Simulation summary

At the r2SCAN meta-GGA level, In on the Ag site (In$_{Ag}$) (10-fold site) in triclinic Ga$_4$Ag$_8$Sr (P-1, no. 2) (1 out of 16) shows a D(E) averaged from about 0.4 eV below to about 0.4 eV above E$_F$ of 0.286 states/eV per atom. At the HSE06 hybrid DFT level, IrNi3Ge2 (Pmc21) shows a D(E) averaged from about 0.4 eV below to about 0.4 eV above E$_F$ of 0.221 states/eV per atom. According to GAM, a neutral Au interstitial in Sr2AuBi (P4/mmm) (32-atom cell) has a D(E) averaged from about 0.4 eV below to about 0.4 eV above E$_F$ of 0.394 states/eV per atom. According to DFT-LDA, tetragonal SnInRu$_2$ (P4/mmm, no. 123) has a D(E) averaged from about 0.4 eV below to about 0.4 eV above E$_F$ of 0.636 states/eV per atom. At the v2-sregTM level, a neutral Hf-site vacancy (V$_{Hf}$) (4-fold site) in orthorhombic Hf$_5$Sb$_3$ (Fmmm, no. 69) (32-atom simulation cell) shows a D(E) averaged from about 0.4 eV below to about 0.4 eV above E$_F$ of 0.549 states/eV per atom. At the DFT (PBEsol) level, SrAg4 (Fmmm) shows a D(E) averaged from about 0.4 eV below to about 0.4 eV above E$_F$ of 0.349 states/eV per atom. According to DFT (PBEsol), Tl substituting for In in Zr2InSn (P4/mmm) (1 in 8) has a D(E) averaged from about 0.4 eV below to about 0.4 eV above E$_F$ of 0.561 states/eV per atom. According to HSE06 hybrid DFT, tetragonal InAuPd$_2$ (P4/mmm, no. 123) has a D(E) averaged from about 0.4 eV below to about 0.4 eV above E$_F$ of 0.171 states/eV per atom. According to DFT (PBEsol), cubic Mo$_2$VNb (Fm-3m, no. 225) has a D(E) averaged from about 0.4 eV below to about 0.4 eV above E$_F$ of 0.728 states/eV per atom. According to DFT (PBEsol), hexagonal Ti$_4$C$_2$AsSe (P-6m2, no. 187) has a D(E) averaged from about 0.4 eV below to about 0.4 eV above E$_F$ of 0.464 states/eV per atom. According to DFT-LDA, Cd on the Hf site (Cd$_{Hf}$) in hexagonal Hf$_2$S (P6$_3$/mmc, no. 194) (1 out of 16) has a D(E) averaged from about 0.4 eV below to about 0.4 eV above E$_F$ of 0.407 states/eV per atom. At the HSE12s level, LaYP2 (R-3m) shows a D(E) averaged from about 0.4 eV below to about 0.4 eV above E$_F$ of 0.065 states/eV per atom. According to HSE06 hybrid DFT, a neutral Co-site vacancy (V$_{Co}$) in hexagonal Co$_3$Ru$_3$W$_2$ (P-6m2, no. 187) (24-atom simulation cell) has a D(E) averaged from about 0.4 eV below to about 0.4 eV above E$_F$ of 0.489 states/eV per atom. According to TPSS, Re on the W site (Re$_{W}$) in tetragonal Mo$_5$W$_4$ (I4/mmm, no. 139) (1 out of 12) has a D(E) averaged from about 0.4 eV below to about 0.4 eV above E$_F$ of 0.610 states/eV per atom. At the r2SCAN meta-GGA level, a neutral Pd-on-Cu antisite in Pd5Au2Cu (Pbam) (32-atom cell) shows a D(E) averaged from about 0.4 eV below to about 0.4 eV above E$_F$ of 1.047 states/eV per atom. According to r2SCAN meta-GGA, In substituting for Ag in SrLa2Ag2Al7 (C2/m) (1 in 6) has a D(E) averaged from about 0.4 eV below to about 0.4 eV above E$_F$ of 0.362 states/eV per atom. At the r2SCAN meta-GGA level, Ba2Cu4SnGe3 (C222) shows a D(E) averaged from about 0.4 eV below to about 0.4 eV above E$_F$ of 0.477 states/eV per atom. According to DFT (PBEsol), a neutral native Fe interstitial (Fe$_{i}$) in triclinic Fe$_9$O$_{10}$ (P-1, no. 2) (38-atom simulation cell) (remark: not the ground state) has a D(E) averaged from about 0.4 eV below to about 0.4 eV above E$_F$ of 0.676 states/eV per atom, a spin polarization near E$_F$ of -54.96 %, a net spin magnetic moment per cell of 77.68 μB and a largest single-site spin moment (m$_{max}$) of 3.572 μB. At the r2SCAN meta-GGA level, tetragonal PdRhTi$_4$ (P4/mmm, no. 123) shows a D(E) averaged from about 0.4 eV below to about 0.4 eV above E$_F$ of 0.651 states/eV per atom. At the r2SCAN meta-GGA level, hexagonal NiMg$_2$Si (P6$_3$/mmc, no. 194) shows a D(E) averaged from about 0.4 eV below to about 0.4 eV above E$_F$ of 0.285 states/eV per atom. At the HSE06 hybrid DFT level, a neutral Mo-on-Ru antisite in Nb2MoRu (P4/mmm) (32-atom cell) shows a D(E) averaged from about 0.4 eV below to about 0.4 eV above E$_F$ of 0.334 states/eV per atom. According to r2SCAN meta-GGA, a neutral Ta-site vacancy (V$_{Ta}$) in rhombohedral WTaTi$_3$C$_5$ (R3m, no. 160) (40-atom simulation cell) has a D(E) averaged from about 0.4 eV below to about 0.4 eV above E$_F$ of 0.252 states/eV per atom. At the DFT (PBEsol) level, tetragonal Sn$_6$Fe$_4$Mg (I-42m, no. 121) shows a D(E) averaged from about 0.4 eV below to about 0.4 eV above E$_F$ of 0.829 states/eV per atom, a spin polarization near E$_F$ of -41.49 % and a largest single-site spin moment (m$_{max}$) of 0.585 μB. According to HSE06 hybrid DFT, trigonal Ir$_2$CaBa$_3$O$_9$ (P-3m1, no. 164) has a D(E) averaged from about 0.4 eV below to about 0.4 eV above E$_F$ of 0.134 states/eV per atom, a spin polarization near E$_F$ of -99.97 % and a largest single-site spin moment (m$_{max}$) of 0.990 μB. According to r2SCAN meta-GGA, Se on the Br site (Se$_{Br}$) (site 1 of 2) in triclinic Sc$_4$BBr$_3$Cl$_2$ (P-1, no. 2) (1 out of 9) has a D(E) averaged from about 0.4 eV below to about 0.4 eV above E$_F$ of 0.370 states/eV per atom. According to DFT (PBEsol), tetragonal AgBF$_5$ (P4/n, no. 85) has a D(E) averaged from about 0.4 eV below to about 0.4 eV above E$_F$ of 0.174 states/eV per atom. According to OFR2, orthorhombic Ta$_5$Ge (Cmmm, no. 65) has a D(E) averaged from about 0.4 eV below to about 0.4 eV above E$_F$ of 0.790 states/eV per atom. At the r2SCAN meta-GGA level, cubic CoRuTiGe (F-43m, no. 216) shows a D(E) averaged from about 0.4 eV below to about 0.4 eV above E$_F$ of 0.382 states/eV per atom, a spin polarization near E$_F$ of 93.89 % and a largest single-site spin moment (m$_{max}$) of 1.141 μB. At the DFT (PBEsol) level, Pb on the Mg site (Pb$_{Mg}$) in tetragonal Al$_7$MgBa$_2$ (P-4m2, no. 115) (1 out of 4) shows a D(E) averaged from about 0.4 eV below to about 0.4 eV above E$_F$ of 0.304 states/eV per atom. At the DFT (PBEsol) level, tetragonal BiPd$_{12}$Sc$_2$Sb (I4/mmm, no. 139) shows a D(E) averaged from about 0.4 eV below to about 0.4 eV above E$_F$ of 0.404 states/eV per atom and a formation energy referenced to the P4/mmm phases of ScPd$_6$Sb and ScPd$_6$Bi of 0.519 meV/atom. At the DFT-LDA level, Al on the Ge site (Al$_{Ge}$) in tetragonal YMgGe (I4/mmm, no. 139) (1 out of 10) shows a D(E) averaged from about 0.4 eV below to about 0.4 eV above E$_F$ of 0.400 states/eV per atom. According to HSE06 hybrid DFT, tetragonal PdRh$_8$ (I4/mmm, no. 139) has a D(E) averaged from about 0.4 eV below to about 0.4 eV above E$_F$ of 1.025 states/eV per atom.